According to r²SCAN+D3(BJ), a 2D form of Sn2GeS2Se4 in C2/m, #12 (thickness 1 layer) has an energy of cleavage of 0.3 J m⁻².

At the rVV10 level, a sheet of Sn2TeS6 in P-31m (1 layer) shows an energy of cleavage of 0.3 J m⁻².

According to PET-MAD-S 1.6+D3(BJ) (machine-learned potential), a 2D form of ordered W0.5Mo0.5S2 in Cmm2, #35 (thickness 1 layer) has an energy of cleavage of 0.5 J m⁻².

At the r²SCAN+D3(BJ) level, a 2D form of YTeBr in Pmmn, #59 (layer count 2) shows an energy of cleavage of 0.2 J m⁻².